Simulation summary

crystal; symmetry; system; method; result; experiment
β-Sn3N4; P63/m; -; GGA-PBE; "density 5.699 g/cm^3; average nearest-neighbour interatomic distance 2.052 angstrom; unit-cell edge length a 8.940 angstrom; unit cell dimension c 3.470 angstrom; minimum pair distance r_min around Sn sites 2.048 angstrom"; Sn3N4 (γ, spinel, Fd-3m): density 7.42 g/cm³
Ti2P2As3Cl3; Cm, No. 8; -; PBE+D3(BJ); "density 3.954 g/cm^3; average nearest-neighbour interatomic distance 2.317 angstrom; unit-cell edge length a 6.391 angstrom; lattice parameter b 10.74 angstrom; unit cell dimension c 6.218 angstrom; β (conventional cell) 105.8 deg"; -
SrZrO3; P4/mbm, No. 127; -; GGA-PBEsol; "density 5.484 g/cm^3; average nearest-neighbour interatomic distance 2.188 angstrom; unit-cell edge length a 5.740 angstrom; unit cell dimension c 4.169 angstrom; Zr-site bond length averaged over the 6 nearest neighbours 2.085 angstrom"; SrZrO3 (Pnma): density 5.48 g/cm³
LaFe2Si2; I4/mmm; -; GGA-PBE; "density 6.246 g/cm^3; average nearest-neighbour interatomic distance 2.466 angstrom; unit-cell edge length a 4.055 angstrom; unit cell dimension c 9.921 angstrom; Fe-site bond length averaged over the 4 nearest neighbours 2.282 angstrom"; a = 4.042, c = 10.14 Å (X-ray diffraction)
CoSi; F-43m; -; GGA-PBEsol; "density 4.551 g/cm^3; average nearest-neighbour interatomic distance 2.177 angstrom; unit-cell edge length a 5.026 angstrom; minimum pair distance r_min around Co sites 2.177 angstrom"; CoSi (P213): density 6.582 g/cm³ (X-ray)
ZrSn3S8; P-3m1, No. 164; -; rVV10; "density 4.152 g/cm^3; average nearest-neighbour interatomic distance 2.614 angstrom; unit-cell edge length a 3.730 angstrom; unit cell dimension c 23.35 angstrom; S-site bond length averaged over the 3 nearest neighbours 2.614 angstrom"; -
Cu2HgBr4; I-42m, No. 121; -; r²SCAN; "density 5.572 g/cm^3; average nearest-neighbour interatomic distance 2.479 angstrom; unit-cell edge length a 5.648 angstrom; unit cell dimension c 12.10 angstrom; Br-site bond length averaged over the 3 nearest neighbours 2.526 angstrom"; -
W2SeTe3; P-6m2, No. 187; P3m1 order with 15% unlike pairs; PBE+D3(BJ); "density 9.942 g/cm^3; average nearest-neighbour interatomic distance 2.679 angstrom; unit-cell edge length a 3.441 angstrom; unit cell dimension c 27.02 angstrom"; -
MgSnO2; Pmm2, No. 25; -; PBE+D3(BJ); "density 4.475 g/cm^3; average nearest-neighbour interatomic distance 2.052 angstrom; unit-cell edge length a 5.507 angstrom; lattice parameter b 5.512 angstrom; unit cell dimension c 8.559 angstrom; Mg-site bond length averaged over the 4 nearest neighbours 1.999 angstrom"; -
TaCrN2; P3m1; -; GGA-PBE; "density 9.168 g/cm^3; average nearest-neighbour interatomic distance 1.930 angstrom; unit-cell edge length a 3.149 angstrom; unit cell dimension c 5.502 angstrom; Cr-site bond length averaged over the 4 nearest neighbours 1.891 angstrom"; -
Al6N3AsP2; P31m, No. 157; -; DFT-LDA; "density 3.147 g/cm^3; average nearest-neighbour interatomic distance 2.021 angstrom; unit-cell edge length a 5.990 angstrom; unit cell dimension c 5.786 angstrom; average distance from the Al site to its first coordination shell 2.009 angstrom"; -
NbRu; R-3m, No. 166; -; GGA-PBEsol; "density 10.41 g/cm^3; average nearest-neighbour interatomic distance 2.753 angstrom; unit-cell edge length a 2.844 angstrom; unit cell dimension c 13.26 angstrom; minimum pair distance r_min around Ru sites 2.753 angstrom"; -